First-principles data

GaAsO4 (space group P6222) / r2SCAN / strain ε of the best symmetry-retaining coincidence lattice with Si(111): 17.9 % / lattice mismatch strain with Si(111) for the best simple match that retains symmetry: 23.2 % / misfit strain for the best simple lattice match to Si(111): 23.2 %
gallium(III) phosphate (GaPO4) (space group P6222, no. 180) / r2SCAN / strain ε of the best symmetry-retaining coincidence lattice with Si(111): 14.7 % / MCIA on the silicon (111) substrate for mismatch up to 2%: 167 Å²